Calculated properties

Calculations on molybdenum atom in place of scandium at the Σ5 [001](210) symmetric tilt grain boundary in L12 Al3Sc (1 solute atom per 1.12 nm²) with PBEsol (remark: not checked against measurements) yield a lowest segregation energy, referenced to a substitutional site in bulk Al3Sc (negative values favour segregation) of -0.39 eV.